r2SCAN run on orthorhombic Ca₃In₄O₉ (Cmm2) finished: total magnetic moment per atom = 0.00 μB/atom
r2SCAN run on rhombohedral Y₂ZnAl₃ (R3̄m) finished: total magnetic moment per atom = 0.00 μB/atom
r2SCAN run on tetragonal YHf₄N₅ (I4/m) finished: total magnetic moment per atom = 0.00 μB/atom
r2SCAN run on NaCl-type ZrSe finished: total magnetic moment per atom = 0.00 μB/atom